{"formula": "P-3m1 praseodymium oxysulfide (0001)/Fd-3m silicon(111) stack, coincidence cell 4", "xc": "r²SCAN+rVV10", "minimum interfacial distance [Å]": 1.73}
{"formula": "SiGe (Ge fraction 0.40625)/GeSn (Sn fraction 0.0625) heterostructure grown on Ge(001)", "xc": "HSE06 + spin-orbit coupling", "conduction band discontinuity ΔE_c (positive if higher in Ge0.9375Sn0.0625) [eV]": 0.391, "valence band discontinuity ΔE_v (positive if higher in Si0.59375Ge0.40625) [eV]": -0.459, "calculated E_g(Si0.59375Ge0.40625) [eV]": 0.614, "calculated E_g(Ge0.9375Sn0.0625) [eV]": 0.546}
{"formula": "Pnnm nickel diantimonide (010)/F-43m silicon carbide (110) interface", "xc": "r²SCAN+rVV10 with HSE06 band edges", "remark": "this method failed a lab check: a barrier's change between two metals on one substrate", "n-type Schottky barrier height [eV]": 0.780, "p-type Schottky barrier height [eV]": 1.44}
{"formula": "P63mc cadmium selenide (0001)A/P-3m1 BaMg2P2(0001) heterointerface", "xc": "r²SCAN+rVV10 with HSE06 band edges", "valence band discontinuity ΔE_v (positive if higher in CdSe) [eV]": -0.475, "conduction band discontinuity ΔE_c (positive if higher in CdSe) [eV]": -0.774}
{"formula": "Pnma calcium stannate (100)/I-42d copper gallium diselenide (110) stack", "xc": "r²SCAN+rVV10", "work of interfacial separation [J/m²]": 1.18, "minimum interfacial distance [Å]": 1.90, "interfacial dipole shift [eV]": -0.669}
{"formula": "indium phosphide (001)/magnesium interface", "xc": "r²SCAN with HSE06 band edges", "remark": "this method failed a lab check: a barrier's change between two contacts on one III–V crystal; this method failed a lab check: a barrier's change between two nitrides or other such compounds on Si or Ge", "n-type Schottky barrier height [eV]": -0.00127, "p-type Schottky barrier height [eV]": 1.34}
{"formula": "Y3Si5 on Cd2SeTe(110)", "xc": "r²SCAN with HSE06 band edges", "remark": "this method failed a lab check: a barrier's change between two contacts on one III–V crystal; this method failed a lab check: a barrier's change between two nitrides or other such compounds on Si or Ge", "n-type Schottky barrier height [eV]": -0.375, "p-type Schottky barrier height [eV]": 1.47}
{"formula": "Fm-3m LaN(100) on Fd-3m Si(100)", "xc": "r²SCAN+rVV10 with HSE06 band edges", "valence band discontinuity ΔE_v (positive if higher in LaN) [eV]": -0.369, "conduction band discontinuity ΔE_c (positive if higher in LaN) [eV]": -0.843}
{"formula": "P-3m1 platinum disulfide (0001)/F-43m indium phosphide (100) heterointerface", "xc": "r²SCAN+rVV10 with HSE06 band edges", "valence band discontinuity ΔE_v (positive if higher in PtS2) [eV]": -0.717, "conduction band discontinuity ΔE_c (positive if higher in PtS2) [eV]": -0.899}
{"formula": "antimony triiodide/HfSSe bilayer", "xc": "r²SCAN+rVV10 with HSE06 band edges", "remark": "this method failed a lab check: barrier for holes", "valence band discontinuity ΔE_v (positive if higher in HfSSe) [eV]": 0.265}
{"formula": "Fd-3m germanium(100)/P4/nmm BaHfN2(001) heterointerface", "xc": "r²SCAN+rVV10 with HSE06 band edges", "valence band discontinuity ΔE_v (positive if higher in Ge) [eV]": 2.05, "conduction band discontinuity ΔE_c (positive if higher in Ge) [eV]": 0.575}
{"formula": "P-4m2 InGaP2(100) [zincblende (110)]/Pnma calcium titanate (001) heterointerface", "xc": "r²SCAN+rVV10 with HSE06 band edges", "valence band discontinuity ΔE_v (positive if higher in InGaP2) [eV]": 3.25, "conduction band discontinuity ΔE_c (positive if higher in InGaP2) [eV]": 1.11}
{"formula": "Pm-3m PrCd(110)/Fm-3m copper(111) stack, coincidence cell 3", "xc": "r²SCAN+rVV10", "work of interfacial separation [J/m²]": 2.57, "minimum interfacial distance [Å]": 2.64, "contact potential V_c [eV]": -1.54}
{"formula": "F-43m AlSb(110) on F-43m GaP(110)", "xc": "r²SCAN+rVV10", "work of interfacial separation [J/m²]": 0.886, "minimum interfacial distance [Å]": 2.40, "interfacial dipole shift [eV]": -0.134}
{"formula": "I4/mcm copper dialuminide (110)/Pm-3m ScPt3(111) stack", "xc": "r²SCAN+rVV10", "work of interfacial separation [J/m²]": 3.97, "minimum interfacial distance [Å]": 2.48, "contact potential V_c [eV]": -0.412}
{"formula": "CaO2", "sg": "I4/mmm", "xc": "r²SCAN", "magnetic moment [μB/atom]": 0.0}